formula; functional; remark; Schottky barrier to the valence band [eV]
largely disordered MoTl/a-HfSiO4, with 2 interfacial O atoms per nm²; r2SCAN with HSE06 band edges; "a learned potential made the glass; doubtful"; 4.353